Relaxed structures from a DFT study of the ligand transfer F* + HCOOH → HCOO* + HF, which hands HCOO to a top Hf atom (originally bonded to 6 F) on amorphous HfF4

They can include metastable forms and reference structures, such as a clean host or a free molecule. Learned potentials proposed many of the starting structures, and made any amorphous part.

A slab (CF83HHf21O2), relaxed in r2SCAN+rVV10 with the first 41 atoms held:
108
Lattice="11.8 0 0 0 11.8 0 0 0 25" pbc="T T F"
F 5.717 9.584 6
F 1.492 7.548 6.907
F 9.397 2.659 7.144
F 1.214 11.111 7.293
F 5.964 4.958 7.647
F 2.848 3.16 7.697
F 9.274 11.02 7.718
F 5.382 11.571 7.737
F 3.58 6.214 7.822
F 3.494 8.928 7.803
Hf 5.394 9.531 7.841
F 5.854 7.575 8.051
F 11.416 1.073 8.326
F 5.754 2.096 8.572
F 0.294 3.442 8.555
F 7.288 9.639 8.612
F 8.407 6.707 8.658
Hf 2.073 7.484 8.687
Hf 10.201 2.698 8.822
F 10.072 4.825 8.817
F 11.653 7.276 8.796
F 3.118 0.094 8.944
F 1.584 5.478 9.087
Hf 5.205 5.897 9.073
Hf 1.021 11.507 9.11
F 1.482 9.423 9.271
Hf 2.189 3.504 9.42
Hf 8.826 10.73 9.517
Hf 5.036 0.693 9.615
F 9.318 0.978 9.594
F 9.474 8.8 9.646
Hf 9.971 6.732 9.745
F 4.931 10.3 9.732
F 11.016 10.793 9.744
F 8.427 3.249 9.844
F 3.878 7.447 9.807
F 1.375 1.622 9.867
F 7.02 11.754 9.894
F 3.743 4.77 10.005
F 3.712 2.307 10.123
F 6.196 4.356 10.172
F 6.267 6.863 10.523
F 10.859 2.762 10.875
F 1.651 7.353 10.862
F 10.899 5.316 10.992
F 1.719 11.219 11.129
F 6.028 1.935 11.169
F 1.303 3.776 11.305
F 8.664 6.656 11.312
F 11.065 7.741 11.281
F 4.149 0.244 11.483
Hf 7.35 3.412 11.546
F 7.38 8.938 11.497
F 9.024 11.052 11.6
F 8.412 1.66 12.032
F 11.292 0.373 12.129
F 9.152 4.091 12.229
F 6.88 5.199 12.367
Hf 11.347 3.986 12.481
Hf 6.964 7.317 12.461
F 2.294 9.23 12.498
F 4.923 7.174 12.636
Hf 0.807 7.768 12.647
F 0.683 5.704 12.754
F 11.538 9.533 12.85
Hf 2.875 11.158 12.792
F 4.623 10.1 12.874
Hf 9.678 0.49 13.127
F 2.392 1.371 13.063
F 4.204 4.483 13.29
F 10.543 2.373 13.451
F 6.79 2.973 13.505
F 2.519 6.941 13.579
F 4.627 1.524 13.828
F 1.142 3.401 13.754
F 8.486 7.051 13.794
F 10.943 7.258 13.75
F 6.667 8.844 13.902
F 9.47 10.444 14.046
F 6.562 11.561 13.966
F 1.259 11.07 14.051
F 10.543 4.859 14.174
Hf 3.104 2.922 14.326
F 6.186 6.293 14.435
Hf 4.196 6.28 14.507
F 8.382 1.253 14.636
F 0.985 8.563 14.692
F 10.931 0.281 14.801
F 3.57 11.013 14.788
F 4.259 8.379 14.894
Hf 5.423 10.097 14.899
Hf 11.408 10.066 14.929
Hf 6.392 1.681 15.061
F 2.812 4.779 15.173
Hf 9.857 6.489 15.318
F 4.931 3.156 15.454
F 10.199 8.564 15.679
F 2.529 1.997 15.838
O 8.425 4.94 15.771
F 5.513 0.147 16.058
F 4.457 6.264 16.378
F 6.19 9.466 16.493
C 7.809 5.729 16.559
F 11.221 6.104 16.55
F 7.076 2.322 16.684
O 8.269 6.903 16.702
F 0.198 10.407 16.674
H 6.913 5.405 17.096

A slab (CF84H2Hf21O2), relaxed in r2SCAN+rVV10 with the first 41 atoms held:
110
Lattice="11.8 0 0 0 11.8 0 0 0 25" pbc="T T F"
F 5.717 9.584 6
F 1.492 7.548 6.907
F 9.397 2.659 7.144
F 1.214 11.111 7.293
F 5.964 4.958 7.647
F 2.848 3.16 7.697
F 9.274 11.02 7.718
F 5.382 11.571 7.737
F 3.58 6.214 7.822
F 3.494 8.928 7.803
Hf 5.394 9.531 7.841
F 5.854 7.575 8.051
F 11.416 1.073 8.326
F 5.754 2.096 8.572
F 0.294 3.442 8.555
F 7.288 9.639 8.612
F 8.407 6.707 8.658
Hf 2.073 7.484 8.687
Hf 10.201 2.698 8.822
F 10.072 4.825 8.817
F 11.653 7.276 8.796
F 3.118 0.094 8.944
F 1.584 5.478 9.087
Hf 5.205 5.897 9.073
Hf 1.021 11.507 9.11
F 1.482 9.423 9.271
Hf 2.189 3.504 9.42
Hf 8.826 10.73 9.517
Hf 5.036 0.693 9.615
F 9.318 0.978 9.594
F 9.474 8.8 9.646
Hf 9.971 6.732 9.745
F 4.931 10.3 9.732
F 11.016 10.793 9.744
F 8.427 3.249 9.844
F 3.878 7.447 9.807
F 1.375 1.622 9.867
F 7.02 11.754 9.894
F 3.743 4.77 10.005
F 3.712 2.307 10.123
F 6.196 4.356 10.172
F 6.258 6.868 10.525
F 10.854 2.756 10.872
F 1.638 7.371 10.861
F 10.89 5.307 10.991
F 1.719 11.217 11.125
F 6.037 1.943 11.172
F 1.311 3.752 11.303
F 8.65 6.653 11.304
F 11.045 7.726 11.3
F 4.148 0.243 11.485
Hf 7.359 3.421 11.549
F 7.369 8.946 11.489
F 9.025 11.054 11.597
F 8.42 1.667 12.038
F 11.303 0.356 12.124
F 9.157 4.097 12.252
F 6.872 5.208 12.379
Hf 11.367 3.98 12.476
Hf 6.957 7.326 12.452
F 2.282 9.224 12.502
F 0.721 5.695 12.701
F 4.927 7.171 12.657
Hf 0.793 7.753 12.662
Hf 2.865 11.151 12.789
F 11.512 9.511 12.866
F 4.619 10.097 12.873
Hf 9.691 0.487 13.123
F 2.406 1.361 13.083
F 4.203 4.492 13.312
F 10.568 2.362 13.444
F 6.807 2.989 13.51
F 2.518 6.936 13.591
F 4.653 1.551 13.822
F 1.177 3.409 13.751
F 8.478 7.076 13.776
F 10.963 7.192 13.793
F 6.67 8.851 13.906
F 6.556 11.574 13.945
F 9.455 10.453 14.047
F 1.265 11.051 14.055
F 10.658 4.843 14.18
Hf 3.12 2.924 14.337
Hf 4.186 6.296 14.536
F 6.172 6.292 14.498
F 8.391 1.245 14.635
F 0.989 8.559 14.695
F 10.937 0.269 14.799
F 3.597 11.061 14.784
F 4.247 8.42 14.862
Hf 11.395 10.046 14.94
Hf 5.425 10.115 14.882
Hf 6.41 1.699 15.055
F 2.842 4.774 15.215
Hf 9.766 6.415 15.315
F 4.943 3.155 15.474
F 8.615 4.837 15.556
F 10.201 8.554 15.644
F 2.547 1.996 15.851
F 5.574 0.152 16.073
F 4.343 6.413 16.416
F 6.138 9.44 16.502
F 7.136 2.419 16.634
O 8.253 7.187 16.642
F 11.049 6.117 16.659
F 0.188 10.399 16.685
H 7.578 4.951 16.778
C 7.29 6.725 17.278
O 6.985 5.482 17.378
H 6.626 7.401 17.818

A slab (CF84H2Hf21O2), relaxed in r2SCAN+rVV10 with the first 41 atoms held:
110
Lattice="11.8 0 0 0 11.8 0 0 0 25" pbc="T T F"
F 5.717 9.584 6
F 1.492 7.548 6.907
F 9.397 2.659 7.144
F 1.214 11.111 7.293
F 5.964 4.958 7.647
F 2.848 3.16 7.697
F 9.274 11.02 7.718
F 5.382 11.571 7.737
F 3.58 6.214 7.822
F 3.494 8.928 7.803
Hf 5.394 9.531 7.841
F 5.854 7.575 8.051
F 11.416 1.073 8.326
F 5.754 2.096 8.572
F 0.294 3.442 8.555
F 7.288 9.639 8.612
F 8.407 6.707 8.658
Hf 2.073 7.484 8.687
Hf 10.201 2.698 8.822
F 10.072 4.825 8.817
F 11.653 7.276 8.796
F 3.118 0.094 8.944
F 1.584 5.478 9.087
Hf 5.205 5.897 9.073
Hf 1.021 11.507 9.11
F 1.482 9.423 9.271
Hf 2.189 3.504 9.42
Hf 8.826 10.73 9.517
Hf 5.036 0.693 9.615
F 9.318 0.978 9.594
F 9.474 8.8 9.646
Hf 9.971 6.732 9.745
F 4.931 10.3 9.732
F 11.016 10.793 9.744
F 8.427 3.249 9.844
F 3.878 7.447 9.807
F 1.375 1.622 9.867
F 7.02 11.754 9.894
F 3.743 4.77 10.005
F 3.712 2.307 10.123
F 6.196 4.356 10.172
F 6.259 6.867 10.526
F 10.855 2.756 10.872
F 1.64 7.374 10.862
F 10.888 5.306 10.992
F 1.715 11.217 11.124
F 6.034 1.941 11.172
F 1.313 3.748 11.303
F 8.646 6.656 11.301
F 11.045 7.722 11.305
F 4.149 0.237 11.485
Hf 7.358 3.419 11.55
F 7.353 8.954 11.504
F 9.024 11.053 11.595
F 8.416 1.664 12.037
F 11.301 0.353 12.121
F 9.156 4.093 12.251
F 6.876 5.207 12.375
Hf 11.367 3.981 12.477
Hf 6.959 7.325 12.459
F 2.289 9.227 12.501
F 4.918 7.187 12.644
F 0.731 5.69 12.696
Hf 0.796 7.751 12.665
Hf 2.856 11.156 12.784
F 11.513 9.509 12.866
F 4.624 10.103 12.886
Hf 9.69 0.488 13.122
F 2.407 1.369 13.066
F 4.221 4.485 13.301
F 10.571 2.358 13.441
F 6.8 2.983 13.511
F 2.522 6.938 13.6
F 4.644 1.528 13.836
F 1.179 3.404 13.752
F 8.504 7.131 13.758
F 10.991 7.183 13.809
F 6.668 8.865 13.931
F 9.453 10.456 14.044
F 1.255 11.073 14.036
F 6.558 11.57 13.951
F 10.657 4.83 14.181
Hf 3.121 2.92 14.332
Hf 4.203 6.285 14.51
F 6.193 6.331 14.454
F 8.389 1.254 14.634
F 1.006 8.58 14.692
F 10.93 0.272 14.803
F 3.573 11.038 14.786
F 4.257 8.409 14.883
Hf 11.398 10.05 14.938
Hf 5.406 10.121 14.873
Hf 6.412 1.695 15.062
F 2.845 4.772 15.196
Hf 9.749 6.406 15.312
F 4.95 3.154 15.468
F 8.557 4.922 15.557
F 10.214 8.571 15.647
F 2.55 1.991 15.845
F 5.549 0.128 16.059
F 4.406 6.348 16.387
O 8.254 7.27 16.62
F 6.085 9.449 16.554
F 7.095 2.294 16.7
F 11.011 6.115 16.684
F 0.209 10.415 16.677
C 7.541 6.729 17.474
H 6.396 8.2 17.6
H 7.701 5.703 17.813
O 6.559 7.33 18.044

A slab (CF84H2Hf21O2), relaxed in r2SCAN+rVV10 with the first 41 atoms held:
110
Lattice="11.8 0 0 0 11.8 0 0 0 25" pbc="T T F"
F 5.717 9.584 6
F 1.492 7.548 6.907
F 9.397 2.659 7.144
F 1.214 11.111 7.293
F 5.964 4.958 7.647
F 2.848 3.16 7.697
F 9.274 11.02 7.718
F 5.382 11.571 7.737
F 3.58 6.214 7.822
F 3.494 8.928 7.803
Hf 5.394 9.531 7.841
F 5.854 7.575 8.051
F 11.416 1.073 8.326
F 5.754 2.096 8.572
F 0.294 3.442 8.555
F 7.288 9.639 8.612
F 8.407 6.707 8.658
Hf 2.073 7.484 8.687
Hf 10.201 2.698 8.822
F 10.072 4.825 8.817
F 11.653 7.276 8.796
F 3.118 0.094 8.944
F 1.584 5.478 9.087
Hf 5.205 5.897 9.073
Hf 1.021 11.507 9.11
F 1.482 9.423 9.271
Hf 2.189 3.504 9.42
Hf 8.826 10.73 9.517
Hf 5.036 0.693 9.615
F 9.318 0.978 9.594
F 9.474 8.8 9.646
Hf 9.971 6.732 9.745
F 4.931 10.3 9.732
F 11.016 10.793 9.744
F 8.427 3.249 9.844
F 3.878 7.447 9.807
F 1.375 1.622 9.867
F 7.02 11.754 9.894
F 3.743 4.77 10.005
F 3.712 2.307 10.123
F 6.196 4.356 10.172
F 6.261 6.877 10.51
F 10.857 2.756 10.873
F 1.64 7.384 10.866
F 10.887 5.303 10.994
F 1.709 11.218 11.127
F 6.045 1.948 11.172
F 1.319 3.736 11.309
F 8.646 6.66 11.294
F 11.043 7.718 11.309
F 7.357 8.971 11.449
F 4.128 0.256 11.488
Hf 7.368 3.428 11.553
F 9.026 11.061 11.596
F 8.433 1.676 12.04
F 11.309 0.337 12.128
F 9.174 4.097 12.272
F 6.892 5.225 12.357
Hf 6.952 7.354 12.427
Hf 11.382 3.981 12.479
F 2.268 9.229 12.518
F 4.893 7.191 12.616
F 0.742 5.696 12.675
Hf 0.789 7.751 12.67
Hf 2.838 11.167 12.798
F 11.483 9.492 12.881
F 4.597 10.121 12.877
Hf 9.696 0.489 13.123
F 2.406 1.375 13.128
F 4.222 4.529 13.302
F 10.616 2.349 13.441
F 6.803 2.997 13.504
F 2.519 6.937 13.619
F 8.512 7.236 13.713
F 4.654 1.567 13.849
F 1.231 3.457 13.768
F 10.986 7.149 13.818
F 6.637 8.902 13.857
F 6.57 11.603 13.949
F 9.428 10.46 14.045
F 1.238 11.047 14.057
F 10.727 4.808 14.218
Hf 3.152 2.955 14.359
F 6.215 6.376 14.386
Hf 4.233 6.33 14.491
F 8.412 1.281 14.632
F 0.975 8.56 14.708
F 10.921 0.255 14.814
F 3.572 11.06 14.793
F 4.246 8.422 14.873
Hf 11.36 10.026 14.95
Hf 5.418 10.15 14.87
Hf 6.437 1.717 15.07
Hf 9.67 6.365 15.246
F 2.931 4.831 15.253
F 8.46 4.884 15.25
F 4.99 3.19 15.477
F 10.157 8.546 15.636
F 2.573 2.068 15.892
F 5.553 0.161 16.056
F 4.594 6.399 16.394
O 8.078 7.102 16.504
F 6.147 9.444 16.473
F 7.128 2.293 16.712
F 0.149 10.374 16.7
F 10.752 6.066 16.769
H 5.878 6.897 17.358
C 7.747 7.064 17.69
O 6.532 6.99 18.101
H 8.482 7.09 18.499

A slab (CF83HHf21O2), relaxed in r2SCAN+rVV10 with the first 41 atoms held:
108
Lattice="11.8 0 0 0 11.8 0 0 0 25" pbc="T T F"
F 5.717 9.584 6
F 1.492 7.548 6.907
F 9.397 2.659 7.144
F 1.214 11.111 7.293
F 5.964 4.958 7.647
F 2.848 3.16 7.697
F 9.274 11.02 7.718
F 5.382 11.571 7.737
F 3.58 6.214 7.822
F 3.494 8.928 7.803
Hf 5.394 9.531 7.841
F 5.854 7.575 8.051
F 11.416 1.073 8.326
F 5.754 2.096 8.572
F 0.294 3.442 8.555
F 7.288 9.639 8.612
F 8.407 6.707 8.658
Hf 2.073 7.484 8.687
Hf 10.201 2.698 8.822
F 10.072 4.825 8.817
F 11.653 7.276 8.796
F 3.118 0.094 8.944
F 1.584 5.478 9.087
Hf 5.205 5.897 9.073
Hf 1.021 11.507 9.11
F 1.482 9.423 9.271
Hf 2.189 3.504 9.42
Hf 8.826 10.73 9.517
Hf 5.036 0.693 9.615
F 9.318 0.978 9.594
F 9.474 8.8 9.646
Hf 9.971 6.732 9.745
F 4.931 10.3 9.732
F 11.016 10.793 9.744
F 8.427 3.249 9.844
F 3.878 7.447 9.807
F 1.375 1.622 9.867
F 7.02 11.754 9.894
F 3.743 4.77 10.005
F 3.712 2.307 10.123
F 6.196 4.356 10.172
F 6.248 6.865 10.524
F 10.888 2.737 10.855
F 1.575 7.401 10.927
F 10.928 5.296 10.959
F 1.75 11.208 11.104
F 6.034 1.943 11.164
F 1.334 3.813 11.304
F 8.623 6.594 11.263
F 10.967 7.695 11.434
F 4.199 0.241 11.475
Hf 7.356 3.411 11.549
F 7.392 8.914 11.484
F 9.011 11.037 11.601
F 8.417 1.655 12.027
F 11.285 0.337 12.107
F 9.17 4.095 12.226
Hf 11.379 3.958 12.443
F 6.859 5.184 12.379
Hf 6.947 7.302 12.451
F 2.271 9.239 12.544
F 4.905 7.178 12.631
F 0.593 5.736 12.804
Hf 0.75 7.782 12.759
F 4.661 10.088 12.849
Hf 2.91 11.16 12.759
F 2.462 1.41 12.96
F 11.515 9.538 12.971
Hf 9.682 0.474 13.123
F 4.225 4.481 13.283
F 10.565 2.352 13.398
F 6.8 2.963 13.504
F 2.486 6.931 13.633
F 1.172 3.389 13.718
F 8.526 6.977 13.706
F 4.653 1.484 13.827
F 6.706 8.84 13.889
F 1.271 11.223 13.932
F 6.6 11.555 13.96
F 10.978 7.295 14.144
F 9.518 10.485 14.085
F 10.621 4.732 14.187
Hf 3.134 2.9 14.297
F 6.187 6.334 14.437
Hf 4.197 6.274 14.516
F 8.404 1.27 14.632
F 10.955 0.375 14.823
F 1.073 8.676 14.76
F 3.564 10.977 14.755
F 4.291 8.389 14.885
Hf 5.437 10.095 14.866
Hf 11.567 10.229 15.03
Hf 6.413 1.672 15.067
F 2.833 4.741 15.167
Hf 9.624 6.14 15.296
F 4.947 3.13 15.446
F 8.319 4.8 15.583
F 2.529 1.945 15.78
F 5.496 0.126 16.029
O 8.727 7.72 16.349
O 10.251 9.32 16.317
F 4.364 6.321 16.386
F 6.301 9.504 16.444
F 0.763 10.726 16.54
F 7.09 2.221 16.721
F 10.835 5.978 16.733
C 9.155 8.836 16.711
H 8.549 9.418 17.409
